DFT results

According to r2SCAN+rVV10, antimony-doped ZrO₂ in the polar Pca2_1 phase, Sb on 12.5% of cation sites with compensating V_O on 3.12% of O sites (unstressed, disorder represented by a single Zr₂₈Sb₄O₆₂ quasirandom cell) has an average AIM (Bader) charge of Sb of 2.01 e, an average AIM (Bader) charge of Zr of 2.68 e and an average AIM (Bader) charge of O of -1.34 e.
At the r2SCAN+rVV10 level, antimony-doped o-Hf₀.₅Zr₀.₅O₂ (Pbcn), dopant content 12.5% of cation sites, compensating oxygen-vacancy content 3.12% of oxygen sites (unstressed, disorder represented by a single Hf₁₄Zr₁₄Sb₄O₆₂ quasirandom cell) shows an average AIM (Bader) charge of Sb of 2.03 e, an average AIM (Bader) charge of Hf of 2.73 e, an average AIM (Bader) charge of Zr of 2.69 e and an average AIM (Bader) charge of O of -1.35 e.
At the r2SCAN+rVV10 level, antimony-doped ZrO₂ in the polar Pca2_1 phase, Sb on 18.8% of cation sites with compensating V_O on 4.69% of O sites (unstressed, disorder represented by a single Zr₂₆Sb₆O₆₁ quasirandom cell) shows an average AIM (Bader) charge of Sb of 1.99 e, an average AIM (Bader) charge of Zr of 2.68 e and an average AIM (Bader) charge of O of -1.34 e.